formula; space group; case; functional; result
PbSnO₂; Cmc2₁, No. 36; +1.5% biaxial strain in the (001) plane; HSE06@PBE; theoretical minimum direct band gap 2.464 eV
NbVN₂; P3m1, No. 156; at 10 GPa; BLYP; volume per atom 11.5 Å³ per atom